{"compound": "Sr8Co15MoO32", "space_group": "Pm", "method": "r²SCAN+U", "remark": "the magnetic order is undecided", "net magnetization [μ_B/atom]": 0.0}
{"compound": "trigonal CaRu2O6", "space_group": "P-31m", "system": "(0001) surface", "method": "r2SCAN meta-GGA", "γ_surf [J/m^2]": 0.9}
{"compound": "orthorhombic lanthanum indate", "system": "(1 0 0) surface", "method": "r2SCAN meta-GGA", "remark": "on (100), next to La and O", "dissociative adsorption barrier of gas-phase H2 (r2SCAN) [eV]": 0.23, "dissociation barrier of adsorbed H2 (r2SCAN) [eV]": 0.36, "TS energy for H2 bond scission calculated with the r2SCAN meta-GGA [eV]": 0.23}
{"compound": "hexagonal Ti4Ta2Ge3C4", "space_group": "P-6m2", "method": "r2SCAN meta-GGA", "bulk modulus [GPa]": 191}
{"compound": "triclinic ordered Cs4Ta0.5Nb0.5AsS3", "space_group": "P1", "system": "(0 1 -1) surface", "method": "r²SCAN+rVV10", "semilocal ionisation potential IP = E_vac − EV [eV]": 2.86, "χ (semilocal DFT) [eV]": 0.79}
{"compound": "Cd3ZnTe4", "space_group": "P-43m", "method": "G0W0 with spin-orbit coupling", "calculated electronic band gap [eV]": 1.6}
{"compound": "cubic Pr3Cu3Sb4", "space_group": "I-43d", "method": "r2SCAN meta-GGA", "shear modulus of elasticity [GPa]": 51, "E-modulus [GPa]": 126}
{"compound": "Ti2TaN3", "space_group": "P63/mmc", "system": "(10-10) surface", "method": "r2SCAN meta-GGA", "work function Φ [eV]": 3.4}
{"compound": "rhombohedral Ti2CO", "space_group": "R-3m", "system": "(10-14) surface", "method": "r2SCAN meta-GGA", "work function Φ [eV]": 2.7}
{"compound": "TaSe2Br2", "space_group": "C2/m", "method": "r²SCAN+D4", "mean atomic volume [Å^3/atom]": 26}
{"compound": "hexagonal InAl6Sb7", "space_group": "P63", "method": "r²SCAN+rVV10", "mean atomic volume [Å^3/atom]": 30}
{"compound": "LiHfW3S8", "space_group": "P63/mmc", "method": "r2SCAN meta-GGA", "shear modulus of elasticity [GPa]": 36, "E-modulus [GPa]": 87}
{"compound": "monoclinic Sr15Ag4O24", "space_group": "P2", "method": "HSE06 hybrid DFT", "calculated electronic band gap [eV]": 1.4}
{"compound": "rhombohedral AlSbO3", "space_group": "R-3", "method": "an optimally tuned hybrid with spin-orbit coupling", "calculated electronic band gap [eV]": 4.8}
{"compound": "tetragonal AgIn3P2Te2", "space_group": "P-4m2", "method": "HSE06+D3", "mean atomic volume [Å^3/atom]": 28}
{"compound": "tetragonal Ca3Co(SeO3)4", "space_group": "I41/a", "method": "r²SCAN+U", "mean atomic volume [Å^3/atom]": 16}
{"compound": "orthorhombic BaSc3O5", "space_group": "Cmcm", "method": "r2SCAN meta-GGA", "crystallographic density Dx [g/cm³]": 5.00, "signed distance to the hull of all other phases (positive above) [meV atom⁻¹]": 98, "crystal binding energy relative to isolated atoms [eV atom⁻¹]": 6.59, "density of states at the Fermi level [per eV per atom]": 0.29}
{"compound": "trigonal BiSbSiO6", "space_group": "P312", "system": "(20-21) surface", "method": "r2SCAN meta-GGA", "γ_surf [J/m^2]": 1.0}
{"compound": "triclinic Sr15W8PoO40", "space_group": "P1", "method": "r2SCAN meta-GGA", "net magnetization [μ_B/atom]": 0.0}
{"compound": "monoclinic aluminium sulfide", "space_group": "Cc", "method": "r2SCAN meta-GGA", "shear modulus of elasticity [GPa]": 26, "E-modulus [GPa]": 63}
{"compound": "orthorhombic K2ZrO2(O2)", "space_group": "Cmcm", "method": "an optimally tuned hybrid with spin-orbit coupling", "calculated electronic band gap [eV]": 6.0}
{"compound": "cubic Zn3W3O8", "space_group": "P213", "method": "r2SCAN meta-GGA", "crystallographic density Dx [g/cm³]": 9.38, "signed distance to the hull of all other phases (positive above) [meV atom⁻¹]": 79, "crystal binding energy relative to isolated atoms [eV atom⁻¹]": 5.41}
{"compound": "tetragonal Co3Ni12Bi", "space_group": "P4/mmm", "method": "r2SCAN meta-GGA", "formation energy from the elements [eV atom⁻¹]": 0.1}
{"compound": "cubic ordered RbIn0.5Ga0.5F3", "space_group": "Fm-3m", "method": "r2SCAN meta-GGA", "crystallographic density Dx [g/cm³]": 4.36, "signed distance to the hull of all other phases (positive above) [meV atom⁻¹]": 59, "crystal binding energy relative to isolated atoms [eV atom⁻¹]": 3.97}